Computed values

r2SCAN+rVV10 gives C13H11ClN2O2 (P-1) a mean Bader charge (C) of 0.09 e, a mean Bader charge (H) of 0.15 e, a mean Bader charge (O) of -0.50 e, a mean Bader charge (N) of -0.51 e and a mean Bader charge (Cl) of -0.78 e. DFT-r2SCAN predicts that La12Ru3In2 (I4/mmm) has a mean Bader charge (La) of 0.79 e, a mean Bader charge (Ru) of -1.87 e and a mean Bader charge (In) of -1.81 e. DFT-r2SCAN gives NbV2W3 (C2/m) a mean Bader charge (Nb) of 0.33 e, a mean Bader charge (V) of 0.46 e and a mean Bader charge (W) of -0.42 e. DFT-r2SCAN predicts that W2FeRh9 (P4/mmm) has a mean Bader charge (W) of 1.14 e, a mean Bader charge (Fe) of 0.77 e and a mean Bader charge (Rh) of -0.34 e. DFT-r2SCAN predicts that ordered ZrSiTe0.5S0.5 (P4mm) has a mean Bader charge (Zr) of 1.68 e, a mean Bader charge (Si) of -0.63 e, a mean Bader charge (Te) of -0.91 e and a mean Bader charge (S) of -1.21 e. r2SCAN+rVV10 predicts that ordered Mg0.25Hg0.25Zn0.5Se (I-42m) has a mean Bader charge (Mg) of 1.64 e, a mean Bader charge (Hg) of 0.42 e, a mean Bader charge (Zn) of 0.84 e and a mean Bader charge (Se) of -0.94 e. r2SCAN+rVV10 predicts that Fr2OsO3 (P6_3/mmc) has a mean Bader charge (Fr) of 0.88 e, a mean Bader charge (Os) of 1.44 e and a mean Bader charge (O) of -1.07 e. r2SCAN+rVV10 gives Cu2HgGeTeSe3 (Cm) a mean Bader charge (Cu) of 0.37 e, a mean Bader charge (Hg) of 0.34 e, a mean Bader charge (Ge) of 0.82 e, a mean Bader charge (Te) of -0.21 e and a mean Bader charge (Se) of -0.56 e. DFT-r2SCAN predicts that TaO(AsO4) (P4/n) has a mean Bader charge (Ta) of 3.09 e, a mean Bader charge (As) of 2.97 e and a mean Bader charge (O) of -1.21 e. DFT-r2SCAN predicts that YbRu2O6 (P-31m) has a mean Bader charge (Yb) of 2.18 e, a mean Bader charge (Ru) of 2.02 e and a mean Bader charge (O) of -1.04 e. r2SCAN+rVV10 predicts that NdTe3 (Cmcm) has a mean Bader charge (Nd) of 1.69 e and a mean Bader charge (Te) of -0.56 e. r2SCAN+rVV10 predicts that C10H8O4 (C2/c) has a mean Bader charge (C) of 0.30 e, a mean Bader charge (H) of 0.24 e and a mean Bader charge (O) of -1.24 e. DFT-r2SCAN predicts that Ta2RhAl3 (P6_3/mmc) has a mean Bader charge (Ta) of 0.44 e and a mean Bader charge (Rh) of -3.53 e. r2SCAN+U gives cobalt trifluoride (P4/mbm) a mean Bader charge (Co) of 2.05 e and a mean Bader charge (F) of -0.68 e. DFT-r2SCAN predicts that BaRh2P2 (C2/c) has a mean Bader charge (Ba) of 1.32 e, a mean Bader charge (Rh) of -0.32 e and a mean Bader charge (P) of -0.34 e. DFT-r2SCAN predicts that Y2RuSnSi (C2/m) has a mean Bader charge (Y) of 1.61 e, a mean Bader charge (Ru) of -1.34 e, a mean Bader charge (Sn) of -1.50 e and a mean Bader charge (Si) of -0.39 e. DFT-r2SCAN gives DyCu4Au (F-43m) a mean Bader charge (Dy) of 1.60 e, a mean Bader charge (Cu) of -0.19 e and a mean Bader charge (Au) of -0.85 e. r2SCAN+rVV10 predicts that C9H20N2O4 (Cmc2_1) has a mean Bader charge (C) of 0.11 e, a mean Bader charge (H) of 0.11 e, a mean Bader charge (O) of -0.74 e and a mean Bader charge (N) of -0.11 e. DFT-r2SCAN predicts that SrIr2SiAs (I4mm) has a mean Bader charge (Sr) of 1.40 e, a mean Bader charge (Ir) of -1.04 e, a mean Bader charge (Si) of 1.01 e and a mean Bader charge (As) of -0.31 e. r2SCAN+rVV10 gives P4S5 (P21) a mean Bader charge (P) of 0.82 e and a mean Bader charge (S) of -0.66 e. DFT-r2SCAN gives SrLa3MgAlO8 (Amm2) a mean Bader charge (Sr) of 1.58 e, a mean Bader charge (La) of 2.10 e, a mean Bader charge (Mg) of 1.74 e, a mean Bader charge (Al) of 2.58 e and a mean Bader charge (O) of -1.52 e. DFT-r2SCAN gives CsPrP4O12 (P2_1) a mean Bader charge (Cs) of 0.93 e, a mean Bader charge (Pr) of 2.44 e, a mean Bader charge (P) of 3.87 e and a mean Bader charge (O) of -1.57 e. DFT-r2SCAN predicts that CoNi4Zn (P4/mmm) has a mean Bader charge (Co) of 0.16 e, a mean Bader charge (Ni) of -0.10 e and a mean Bader charge (Zn) of 0.22 e. r2SCAN+U predicts that Na5Co3F14 (P2_1/c) has a mean Bader charge (Na) of 0.91 e, a mean Bader charge (Co) of 2.00 e and a mean Bader charge (F) of -0.76 e. DFT-r2SCAN predicts that Ca2Mg2Zn15 (R-3m) has a mean Bader charge (Ca) of 1.35 e, a mean Bader charge (Mg) of 1.48 e and a mean Bader charge (Zn) of -0.37 e. DFT-r2SCAN predicts that Ba4GaBi (C2/c) has a mean Bader charge (Ba) of 0.96 e, a mean Bader charge (Ga) of -1.87 e and a mean Bader charge (Bi) of -1.96 e. DFT-r2SCAN predicts that LaNiPtGa2 (P4/nmm) has a mean Bader charge (La) of 1.55 e, a mean Bader charge (Ni) of -0.76 e, a mean Bader charge (Pt) of -0.92 e and a mean Bader charge (Ga) of 0.06 e. r2SCAN+rVV10 gives P4O7S (P-1) a mean Bader charge (P) of 2.98 e, a mean Bader charge (O) of -1.56 e and a mean Bader charge (S) of -0.98 e. r2SCAN+rVV10 gives Ca5Te4S (Immm) a mean Bader charge (Ca) of 1.48 e, a mean Bader charge (Te) of -1.47 e and a mean Bader charge (S) of -1.56 e. DFT-r2SCAN predicts that Li10N3I (P-6m2) has a mean Bader charge (Li) of 0.86 e, a mean Bader charge (N) of -2.51 e and a mean Bader charge (I) of -1.04 e. r2SCAN+rVV10 gives RbTlSe3 (Cmc2_1) a mean Bader charge (Rb) of 0.80 e, a mean Bader charge (Tl) of 0.54 e and a mean Bader charge (Se) of -0.45 e. DFT-r2SCAN predicts that Mn2FeGe (P4/mmm) has a mean Bader charge (Mn) of 0.37 e, a mean Bader charge (Fe) of -0.05 e and a mean Bader charge (Ge) of -0.69 e.